At the RPBE on rescaled rev-vdW-DF2 geometries level, nitrogen replacing one host atom in the outermost plane of the iridium (100) surface (N moves off-site on relaxation) (remark: the same calculation in rev-vdW-DF2 missed its lab check on pure metals; the real surface reconstructs, unlike this one) shows a ΔE_sub (N from NH₃(g) − 3/2 H₂(g), Ir to Ir(s)) of 1.38 eV and an impurity segregation energy, E(this site) − E(same site type 3.8 Å deep) of -3.54 eV.
At the RPBE on rescaled rev-vdW-DF2 geometries level, Al-terminated Al₃Ti(110) with one Ti atom 1.3 Å below the surface replaced by Ni (remark: the same calculation in rev-vdW-DF2 missed its lab check on pure metals) shows an E_sub (Ni replacing Ti, vs. solid Ti and FM solid Ni) of 1.06 eV and an impurity segregation energy, E(this site) − E(same site type 4.0 Å deep) of 0.29 eV.
According to rev-vdW-DF2, Mo in place of one Rh atom 4.3 Å below the Al/Rh-terminated RhAl(110) surface (remark: this method missed its lab check on pure metals) has a substitutional energy of Mo at the Rh site (μ_Mo and μ_Rh from the pure solids) of 2.68 eV.
At the BEEF-vdW on rescaled rev-vdW-DF2 geometries level, one Ga atom replacing one Si atom 0.4 Å under the Si-terminated (101̄2) face of NbSi₂ (remark: the same calculation in rev-vdW-DF2 missed its lab check on pure metals) shows a ΔE_sub (Ga from GaH₃(g) − 3/2 H₂(g), Si to Si(s)) of -1.27 eV and an impurity segregation energy, E(this site) − E(same site type 4.1 Å deep) of -0.53 eV.
According to r2SCAN+rVV10 on rescaled rev-vdW-DF2 geometries, O in place of one Zr atom 4.3 Å below the Si-terminated ZrSi2(021) surface (axes c < a < b, O relaxes off the site) (remark: the same calculation in rev-vdW-DF2 missed its lab check on pure metals) has a ΔE for host + H₂O(g) → host with O replacing one Zr + H₂(g) + Zr(s) of 4.21 eV and an impurity segregation energy, E(this site) − E(same site type 4.6 Å deep) of -0.22 eV.
At the RPBE on rescaled rev-vdW-DF2 geometries level, the Zn_Ta defect 2.2 Å below the Ta(110) surface (remark: the same calculation in rev-vdW-DF2 missed its lab check on pure metals) shows a substitutional energy of Zn at the Ta site (μ_Zn and μ_Ta from the pure solids) of 0.71 eV and an impurity segregation energy, E(this site) − E(same site type 4.6 Å deep) of 0.31 eV.
According to RPBE on rescaled rev-vdW-DF2 geometries, N in place of one Ta atom 3.7 Å below the N-terminated ε-TaN(10-11) surface (N moves off-site on relaxation) (remark: the same calculation in rev-vdW-DF2 missed its lab check on pure metals; metastable, as a structure with a displaced host atom lies over 1 eV lower) has a ΔE_sub (N from NH₃(g) − 3/2 H₂(g), Ta to Ta(s)) of 6.68 eV.
According to RPBE on rescaled rev-vdW-DF2 geometries, Cu substituting for one Ru atom at a depth of 2.2 Å in Ru/Si-terminated RuSi(110) (CsCl structure) (remark: the same calculation in rev-vdW-DF2 missed its lab check on pure metals) has a substitutional energy of Cu at the Ru site (μ_Cu and μ_Ru from the pure solids) of 1.65 eV and an impurity segregation energy, E(this site) − E(same site type 4.2 Å deep) of -0.52 eV.